Simulation summary

r2SCAN predicts that AgBe2(BO3)F2 in R32, #155 has a density of 4.11 g/cm³, an energy above competing phases of 20 meV/atom and a cohesive energy of 5.58 eV/atom.
r2SCAN gives CsCuH2 in I4/mcm, #140 a density of 3.83 g/cm³ and a cohesive energy of 2.38 eV/atom.
r2SCAN gives KNaO in P-1 a density of 2.38 g/cm³ and a cohesive energy of 2.81 eV/atom.
LAK gives calcium magnesium silicide in Pnma, #62 a density of 2.27 g/cm³ and an energy above competing phases of -77 meV/atom.
r2SCAN gives Mn3ScN3 in Cmcm, #63 a density of 5.26 g/cm³, an energy above competing phases of 136 meV/atom, a cohesive energy of 4.92 eV/atom and a states at Fermi level of 0.18 per eV per atom.
r2SCAN+U predicts that Fe8Si3O16 in Pm, #6 has a density of 4.69 g/cm³.
r2SCAN predicts that Ba3Cu2S2F4 in Cmmm, #65 has a density of 4.70 g/cm³, an energy above competing phases of 15 meV/atom and a cohesive energy of 4.91 eV/atom.
r2SCAN predicts that MnMoN in I41md, #109 has a density of 7.86 g/cm³, an energy above competing phases of 90 meV/atom, a cohesive energy of 4.91 eV/atom and a states at Fermi level of 0.37 per eV per atom.
r2SCAN predicts that FeVSbO6 in P42nm, #102 has a density of 5.65 g/cm³, an energy above competing phases of 0 meV/atom and a cohesive energy of 5.16 eV/atom.
r2SCAN gives CuTaF6 in I4/m a density of 4.61 g/cm³, an energy above competing phases of 67 meV/atom and a cohesive energy of 5.04 eV/atom.
r2SCAN gives UNi3Al2 in P6/mmm a density of 8.72 g/cm³, an energy above competing phases of 114 meV/atom, a cohesive energy of 4.87 eV/atom and a states at Fermi level of 0.76 per eV per atom.
r2SCAN predicts that VMnOsGe in F-43m, #216 has a density of 11.19 g/cm³, an energy above competing phases of 31 meV/atom, a cohesive energy of 5.20 eV/atom and a states at Fermi level of 0.64 per eV per atom.
r2SCAN predicts that SmMgSn2 in P4/mmm has a density of 6.76 g/cm³, an energy above competing phases of 36 meV/atom and a states at Fermi level of 0.45 per eV per atom.
r2SCAN predicts that Cu2CoO4 in Fd-3m, #227 has a density of 6.00 g/cm³, an energy above competing phases of 77 meV/atom, a cohesive energy of 4.26 eV/atom and a states at Fermi level of 0.38 per eV per atom.
PBE gives Rh2MnGe in I4/mmm, #139 a density of 9.94 g/cm³, an energy above competing phases of -34 meV/atom, a cohesive energy of 5.20 eV/atom and a states at Fermi level of 0.25 per eV per atom.
r2SCAN predicts that Mn2S6O21 in R3 has a density of 2.38 g/cm³, an energy above competing phases of 20 meV/atom and a cohesive energy of 4.27 eV/atom.
When CdGa2Te4 (I-4) is measured, the density is 5.63 g/cm³ (thiogallate type, directly measured density). PBE gives defect chalcopyrite cadmium gallium telluride in I-4, #82 a density of 5.37 g/cm³, an energy above competing phases of -17 meV/atom and a cohesive energy of 2.62 eV/atom.
r2SCAN+U predicts that FeOsO4 in P312, #149 has a density of 8.34 g/cm³ and a states at Fermi level of 0.10 per eV per atom.
r2SCAN gives LaRu4B4 in P42/n, #86 a density of 8.54 g/cm³, a cohesive energy of 6.51 eV/atom and a states at Fermi level of 0.72 per eV per atom.
r2SCAN predicts that LiBaCa3C6N3 in R3m has a density of 3.26 g/cm³ and a cohesive energy of 5.59 eV/atom.
In experiments on LiCoO2 (layered rhombohedral, R-3m), the density is 5.05 g/cm³. r2SCAN+rVV10 predicts that O2-LCO has a density of 5.12 g/cm³, an energy above competing phases of 22 meV/atom and a cohesive energy of 4.85 eV/atom.
r2SCAN+rVV10 gives Pb(OH)3 in P3, #143 a density of 5.81 g/cm³, an energy above competing phases of 33 meV/atom and a cohesive energy of 3.73 eV/atom.
r2SCAN predicts that Er2Rh3SiH2 in Cm, #8 has a density of 10.30 g/cm³ and a states at Fermi level of 0.309 per eV per atom.
r2SCAN predicts that ordered Na2.5Li0.5Sb in P-6m2, #187 has a density of 2.76 g/cm³, an energy above competing phases of 13 meV/atom and a cohesive energy of 2.10 eV/atom.